PBEsol gives ScInO$_3$ [R3c] an E$_f$ of -2.59 eV per atom.

PBE predicts that the point defect v$_\text{Ge}^{×}$ in Si$_2$CGe [P3m1] (pure-element reservoirs, 36-atom supercell) (remark: doubtful: it includes the strain energy of another functional's geometry) has an E$_{form}$ of -2.01 eV.

rigid-ion Morse (force field) predicts that BaSrCa$_2$Ti$_4$O$_{12}$ [I4/mmm] has a K$_0$ of 170 GPa.

LDA gives a free-standing 2D crystal of CdGeI$_4$ [Pm] (3 ML) an EA of 4.32 eV.

HSE06 predicts that the point defect P$_\text{Ga}^{×}$ (site 2 of 5) in InGa$_5$PAs$_5$ [Cm] (36 atoms per supercell) has a max. atomic spin moment m$_s$ of 0.000 μB.

PET-MAD-S 1.6 (machine-learned potential) predicts that Al$_2$InB$_3$N$_6$ [P31m] has a Hill-averaged shear modulus G$_H$ of 79.65 GPa, a Young's modulus E in the Hill approximation of 214.8 GPa, a highest phonon frequency at q = 0 for the cell used in the calculation of 1072 1/cm, a Hill-averaged Poisson ratio of 0.348, an isotropic aggregate V$_P$ of 8.781 km/s and a polycrystalline transverse sound velocity of 4.239 km/s.

PBEsol predicts that the (110) facet of tetragonal molybdenum monoboride (film thickness 4.4 Å) has a density of states within about 0.4 eV of the Fermi energy of 0.517 states/eV per atom.

PBEsol gives ScIn2Al3N6 [P31m] an effective mass of electrons of 0.30 m_0.

PBE+D3(BJ) gives InSbSeTe$_2$ [R3m] an E$_f$ of -0.25 eV per atom.

PBE gives the (100) facet of TaNbCTe [Imm2] (film thickness 6.4 Å) a density of states within about 0.2 eV of the Fermi energy of 0.519 states/eV per atom.

PBEsol gives the point defect v$_\text{Mg}^{×}$ in MgZnO$_2$ [P3m1] (-4.5% biaxial strain in the (0001) plane, 36-atom supercell) a mean outward relaxation of the nearest neighbours around the defect of 0.131 angstrom and a largest displacement magnitude among host-lattice atoms of 0.176 angstrom.

PET-MAD-S 1.6+D3(BJ) (machine-learned potential) predicts that Cs4RbCa2As3 [I4/mmm] has an average volume per atom of 37.9 A^3/atom.

PBEsol gives InAlN2 [I-42d] a lattice parameter along the a axis of 4.700 angstrom and a unit-cell parameter c of 9.206 angstrom.

PBE gives TaNiAl$_2$ [I$\bar{4}$m2] a density of states within about 0.2 eV of the Fermi energy of 0.750 states/eV per atom and an average v$_F$ of 3.194 10⁵ m/s.

PBE predicts that the (110) facet of MoRu [Pm$\bar{3}$m] (film thickness 11.0 Å) (remark: doubtful: the cells may differ in a second way, such as a distortion that only some of them made, so their differences needn't come from the stated change) has an average nearest-neighbor distance of 2.652 angstrom, a film thickness t from the outermost nuclear positions of 9.606 angstrom and a min. internuclear distance of 2.529 angstrom.

PBE gives a free-standing 2D crystal of 2H-tungsten ditelluride [P6$_3$/mmc] (4 ML) an EA of 3.70 eV.